Simulation summary

With HISS, we obtain for Hᵢ in theta-aluminium oxide (spin state with total moment 0 μB for defect charge +1 and 1 μB for defect charge 0) (remark: one charge is never the lowest (negative U); the carrier changes its orbital on the way; from an extrapolated curve; such barriers missed their lab check, and real ones can be far lower) a classical barrier for electron capture at charge state +1 (configuration-coordinate diagram) of 0.29 eV, an Eb (Marcus), electron capture, q = +1 of 0.33 eV and a Marcus barrier for hole capture in charge state 0 of 0.34 eV.